Crystal; Space group; Case; Functional; Remark; Result
LaIr3B2; P6/mmm; after r2SCAN structural relaxation; HSE06 + Boltzmann transport with a constant mean free path; "the same calculation in r2SCAN missed its lab check; so anisotropic that a polycrystal's value can lie far from the mean"; "apparent carrier density 1/(e·abs(⟨RH⟩)) at 295 K 2.80 ×10²² cm⁻³; Hall mobility per nanometre of carrier mean free path (T = 295 K) 0.998 cm2/V·s"
lead zirconate titanate 50/50 (Pb2ZrTiO6); R3m; Ge replacing Ti (Ge_Ti); r2SCAN meta-GGA; -; Q_Bader(Ge), q = 0 2.54 e
amorphous oxide of In and Zn in the atomic ratio 1:1; -; "In atom (neighbours O at 2.11, 2.16, 2.16, 2.22, 2.26 and 2.28 Å; nearest metal Zn at 2.97 Å; 5.42 Å from the defect) at an O vacancy (charge +1; the missing O was bonded to 1 In and 2 Zn; nearest metals Zn at 1.7 Å, Zn at 2.0 Å, In at 2.4 Å, In at 3.4 Å and Zn at 3.6 Å)"; HSE06 on r²SCAN geometries; "a learned potential made the glass; the structure isn't a minimum in HSE06; it may ionize in a larger cell; this form is never the stable one in HSE06"; "s contribution to the local spin moment in the PAW sphere 0.002 electrons; p-orbital spin population in the atom's PAW sphere 0.001 electrons; atomic d spin population ρd within the PAW radius 0.000 electrons"
thermal ALD of NiSi on Ni/Si-terminated NiSi(111) from Ni(Me-amd)2, then SiH3Cl; -; doses: 10 Pa for 2 s then 100 Pa for 10 s, with 5 s purges, Me-amd: N,N'-dimethylacetamidinate; a mean-field microkinetic model on r²SCAN+rVV10//rev-vdW-DF2 (worse than guessing on published processes); "this model missed its lab check; growth from the precursor alone may be false; the precursor already loosens a ligand as it lands; the model has no sink for the precursor's carbon, so any that stays limits growth; no growth of NiSi, with solid C favoured; that may be false, as this functional puts deposition too far uphill"; "net growth per cycle (GPC) of Ni at 100 °C 0.00 atoms/nm²; net growth per cycle (GPC) of Si at 100 °C 0.00 atoms/nm²"
dissociation of adsorbed Al(C2H5)2Cl into Al(C2H5)2* and Cl* on Al-terminated Al3Ti(110); -; -; harmonic transition-state theory on r²SCAN+rVV10//rev-vdW-DF2; "the same calculation in rev-vdW-DF2 missed its lab check on barriers; only an estimate, as no saddle converged"; "log10 of the forward rate constant in s⁻¹ at 200 °C 12.8; log10 of the forward rate constant in s⁻¹ at 300 °C 12.7; log10 of the forward rate constant in s⁻¹ at 400 °C 12.7; log10 kb (s⁻¹ per site, unit coverages) at 300 °C 12.4; common logarithm of the reaction probability per molecule striking the surface from the gas at 300 °C 0.0"
an adatom of Al on free-standing monolayer 2H-MoTe2; -; -; r²SCAN+rVV10; -; thermodynamically stable charge state with the Fermi level at mid-gap 1 e
an isolated pair of neutral Mo and Sb atoms; -; lowest electronic state found, relative to the separate atoms; scalar-relativistic r²SCAN; not checked against measurements; "interaction potential at an internuclear distance of 0.35 Å 8404.8 eV; interaction potential at an internuclear distance of 0.4 Å 5766.9 eV; interaction potential at an internuclear distance of 0.45 Å 4135.8 eV; interaction potential at an internuclear distance of 0.5 Å 3071.8 eV; interaction potential at an internuclear distance of 0.6 Å 1768.1 eV; interaction potential at an internuclear distance of 0.7 Å 1025.7 eV"
the gas-phase dissociative electron attachment e⁻ + TaCl3 → TaCl2⁻ + Cl; -; -; ωB97M-V//ωB97X-D3(BJ); "not checked against measurements; a ground state's spin is unsure; spin-contaminated"; thermochemical reaction threshold ΔE(0 K) 3.26 eV
amorphous InGaZnO4; -; "O atom (bonded to 3 In and 1 Ga; 3.07 Å from the defect) at interstitial H (charge -1; as H on metal; nearest metals In at 1.8 Å, In at 1.8 Å, Ga at 2.7 Å, Ga at 3.1 Å and In at 3.2 Å)"; r2SCAN meta-GGA; "not checked against measurements; a learned potential made the glass; usually not the lowest form at this charge; without the cell's charged background, about 0.2 eV higher per unit of positive charge; with the core hole its sign may differ"; "O 1s binding energy shift in the initial-state approximation, relative to the O mean in the pristine film 0.32 eV; O 1s BE shift (initial state only, same atom, defective minus pristine) 0.07 eV"
amorphous In-Ga-Zn oxide (In:Ga:Zn = 1:3:6); -; "O atom (bonded to 2 Ga and 1 Zn; 3.10 Å from the defect) at interstitial H (charge -1; as H on metal; nearest metals Zn at 1.6 Å, Ga at 2.4 Å, Zn at 2.8 Å, Zn at 2.9 Å and Zn at 3.0 Å)"; LAK on r²SCAN geometries; "such values missed their lab check; a learned potential made the glass; usually not the lowest form at this charge"; nuclear quadrupole coupling constant C_Q of ¹⁷O 5.09 MHz
w-CoO(0001) with a bridging OH density of 5.7 × 10¹⁴ cm⁻² (Co native oxide model); -; reaction O-H* + SiMe3(NMe2) → O-SiMe3* + HNMe2 (SiMe3(NMe2) = (dimethylamino)trimethylsilane), A = 1.40 nm², P = 10 Pa; transition-state theory on rev-vdW-DF2//r²SCAN+rVV10; "this method missed its lab check on sticking probabilities; a lower path may exist; the saddle may be that of another motion; this method nearly closes the oxide's gap; with estimated vibrations"; "log10 of the net rate per site in s⁻¹ at 150 °C, ignoring competing reactions -4.5; log10 of the net rate per site in s⁻¹ at 250 °C, ignoring competing reactions -4.1; log10 of the net rate per site in s⁻¹ at 350 °C, ignoring competing reactions -3.8; log10 of the net rate per site in s⁻¹ at 450 °C, ignoring competing reactions -3.6"
the reaction Mo((CH3)3CN)2(N(CH3)2)2(g) → Mo(s) + 2 CH3C(CH2)CH3(g) + 4 HCN(g) + 5 H2(g); -; -; r²SCAN+rVV10//rev-vdW-DF2; this method missed its lab check, putting depositions too far uphill; "electronic reaction energy ΔEr 9.75 eV; reaction free energy at 200 °C with each gas at 1 bar 1.42 eV; reaction free energy at 300 °C with each gas at 1 bar -0.01 eV; reaction free energy at 400 °C with each gas at 1 bar -1.44 eV"
*SiHF3 → *SiHF2 + *F over Ru(0001); -; -; rev-vdW-DF2; "this method missed its lab check; the path may rise further; it probably has a faster way to split; only an estimate, as no saddle converged"; "reaction barrier measured from the adsorbed reactant 0.72 eV; saddle-point energy with respect to the gaseous reactant 0.51 eV"
bilayer of a-Al2O3 on top of a-InGaZnO4; -; "O atom (bonded to 1 Al at 1.81 Å and 2 In at 2.02 to 2.15 Å; 1.9 Å into the amorphous InGaZnO4 from the interface) in a stack"; PBEsol ΔSCF on HSE06 geometries; "atoms' shifts narrowly missed their lab check; one small model of the interface"; "core-level shift (CLS) of O 1s from its mean binding energy at interior sites of the amorphous InGaZnO4 -1.03 eV; initial-state contribution to the O 1s core-level shift relative to the mean line inside the amorphous InGaZnO4 -1.48 eV; final-state (relaxation) component of the O 1s chemical shift referenced to the mean peak position inside the amorphous InGaZnO4 0.45 eV"
the gas-phase dissociation Ti(allyl)Cl3 → TiCl3 + allyl; -; -; PBE0-D3(BJ)//ωB97X-D3(BJ); not checked against measurements; bond dissociation energy D_0 1.72 eV
the gas-phase reaction CoCp(CO)2 + Si(NH2)4 → Co(NH2)(CO)2 + Si(NH2)3(cyclo[CHCHCHCHCH]); -; "second reactant: a molecular model of an amino group; surface modeled: silicon nitride"; ωB97X-D3(BJ); a ground state's spin is unsure; "Co-N distance (new bond, first product) 1.84 Å; first-product Mayer bond order for the newly created Co–N bond 0.86; Hirshfeld atomic charge of cobalt in product 1 0.18 e"
SiO2 on Si0.75Ge0.25(001) strained to Si; -; "Si atom (bonded to 3 Si at 2.27 to 2.38 Å and 1 Ge at 2.62 Å; 1.1 Å from the defect's centre; 2.5 Å into the Si0.75Ge0.25 from the interface) at a regular Si-Si bond (charge 0; 1.4 Å into the Si0.75Ge0.25 from the interface) in a stack"; r²SCAN ΔSCF on HSE06 geometries; "atoms' shifts narrowly missed their lab check; one small model of the interface; the alloy is an ordered stand-in; atoms move off their sites; the frozen core made Si's shifts 12% too large in test molecules"; ΔBE(Si 2p) vs. the interior average of defect-free Si0.75Ge0.25 -0.18 eV
reaction NH3* + O* → NH2* + OH* on Si-terminated tetragonal MoSi2(112); -; -; harmonic transition-state theory on r²SCAN+rVV10//rev-vdW-DF2; "the same calculation in rev-vdW-DF2 missed its lab check on barriers; the surface itself rearranges; the barrier may be too low, as DFT didn't follow the whole path; a lower minimum lies just before the saddle"; "log10 of the forward rate coefficient in s⁻¹ per surface site at 200 °C, for unit coverages of the reactants 11.0; log10 of the forward rate coefficient in s⁻¹ per surface site at 300 °C, for unit coverages of the reactants 11.2; log10 of the forward rate coefficient in s⁻¹ per surface site at 400 °C, for unit coverages of the reactants 11.3"
corundum (aluminium oxide); -; As replacing Al (As_Al), charge -3, spin 1/2, about C1 symmetry, nucleus: O with 3 Al at 1.77 to 1.91 Å and 1 As at 2.01 Å, 2.01 Å from the atom with the most spin; PBEsol on HSE06 geometries; this charge is never the stable one; "isotropic part of the ¹⁷O hyperfine tensor -25.8 MHz; uniaxial hyperfine constant b of the oxygen-17 nucleus (A∥ = a + 2b) -7.57 MHz; ¹⁷O CQ -1.65 MHz; integrated spin magnetization in the atom's Voronoi volume 0.055 electrons"
the gas-phase dissociative electron attachment e⁻ + MnH(CO)2 → Mn(CO)2⁻ + H; -; -; PBE0-D3(BJ)//ωB97X-D3(BJ); "not checked against measurements; a ground state's spin is unsure"; thermochemical reaction threshold ΔE(0 K) 1.56 eV
rutile-structured TiO2 with Ti-site co-substitution of 1 Sc and 1 P per 8-f.u. supercell; -; minimum-energy configuration among those examined, no residual stress, sp. gr. Cm, rutile parent-cell axes (a ≤ b); DFT-LDA; "the same calculation in r2SCAN+rVV10 missed its lab check; the cell is polar, so this may be a frozen ferroelectric's response; undoped rutile TiO2 comes out much too soft"; "polar soft-mode frequency ωSM along a 45 cm^-1; soft-mode wavenumber along b 45 cm^-1; frequency of the c-polarised soft phonon 140 cm^-1; soft-mode fraction of the ionic dielectric constant along a 0.14; fraction of the b-axis ionic permittivity due to the soft mode 0.14; c-axis soft-mode contribution normalized to the c-axis ionic dielectric constant 0.31"
single Pd atom on S-deficient freestanding monolayer 1T-SnS2, one S atom removed from the top surface; -; binding site reached from above the sheet; r²SCAN+rVV10; -; "net atomic charge of Pd from Bader analysis -0.38 e; μ_Pd (Hirshfeld) 0.00 μ_B; total magnetization 0 μ_B; shortest Pd–Sn interatomic distance 2.61 Å"
Ti-doped tetragonal HfO2 (P42/nmc) with 6.25% of the cation sites substituted; -; fully relaxed Hf30Ti2O64 supercell, one special quasi-random structure; HSE06 hybrid DFT; "not checked against measurements; the tetragonal cell is distorted, and is tetragonal only on average; the cell is held, and may deform if free"; one third of the trace of the optical dielectric tensor 4.49
gas-phase ion-pair formation e⁻ + ZnEt(SMe) → Zn(SMe)⁻ + C2H5⁺ + e⁻; -; -; r²SCAN-D4//ωB97X-D3(BJ); not checked against measurements; thermochemical reaction threshold ΔE(0 K) 9.33 eV